First-principles data

Q: What does DFT-r2SCAN give for the ThHg2(11-20) surface [#194] (slab thickness = 7.2 Å)?
A: The mean distance to the nearest neighbour is 3.059 Å, the distance between the film's outermost nuclei is 5.439 Å and the shortest distance between two atoms is 2.955 Å.